Simulation summary

Li3Ag2NpS6 (space group C2/m), 237Np Mössbauer spectrum by DFT-r2SCAN -> chemical isomer shift of neptunium with respect to NpAl2 -30 mm/s
LiNp2I8 (space group P-1), 237Np Mössbauer spectrum by r²SCAN+rVV10 -> chemical isomer shift of neptunium with respect to NpAl2 13 mm/s
NpTeCl9 (space group P-1), 237Np Mössbauer spectrum by r²SCAN+rVV10 -> chemical isomer shift of neptunium with respect to NpAl2 -28 mm/s
Cs3Y2NpS6 (space group C2/m), 237Np Mössbauer spectrum by r²SCAN+rVV10 -> chemical isomer shift of neptunium with respect to NpAl2 23 mm/s
TlNpCl5 (space group C2/c), 237Np Mössbauer spectrum by DFT-r2SCAN -> chemical isomer shift of neptunium with respect to NpAl2 -3 mm/s
TlPbNpCl6 (space group P-31c), 237Np Mössbauer spectrum by DFT-r2SCAN -> chemical isomer shift of neptunium with respect to NpAl2 28 mm/s
Ba3Y2NpO9 (space group Immm), 237Np Mössbauer spectrum by DFT-r2SCAN -> chemical isomer shift of neptunium with respect to NpAl2 -64 mm/s
NpTeO6 (space group R-3), 237Np Mössbauer spectrum by DFT-r2SCAN -> chemical isomer shift of neptunium with respect to NpAl2 -60 mm/s